[r2SCAN with HSE06's shift] amorphous SiO2-TiO2-ZnO (19 mol% TiO2 and 6 mol% ZnO, balance SiO2) (remark: a learned potential made the glass): computed Tauc gap = 4.918 eV, refractive index at 633 nm = 1.609
[HSE06] amorphous Nb2O5, C on O's site, mean over sites (remark: this method missed its lab check; a learned potential made the glass; only 1 of 6 sites gave a value): vertical level above valence band (charge -1 to 0) = 2.66 eV, vertical level below conduction band (charge -1 to 0) = 1.78 eV